| Crystal | Case | Method | Remark | net growth per cycle (GPC) of Ni at 200 °C [atoms/nm²] | net growth per cycle (GPC) of Si at 200 °C [atoms/nm²] |
|---|---|---|---|---|---|
| thermal ALD of NiSi on Ni/Si-terminated NiSi(010) (axes b < a < c) from Ni(CH2CHCH2)Cp, then Si2Cl6, then H2 | doses: 10 Pa for 2 s then 100 Pa for 10 s then 100 Pa for 10 s, with 5 s purges | a mean-field microkinetic model on RPBE//rev-vdW-DF2 (worse than guessing on published processes) | this model missed its lab check; growth from the precursor alone may be false; the precursor already loosens a ligand as it lands; the model has no sink for the precursor's carbon, so any that stays limits growth; saturation is unsure, as dense layers rebuild the surface; self-limited growth, off the film's composition, with solid C favoured | 2.4 | 0.00 |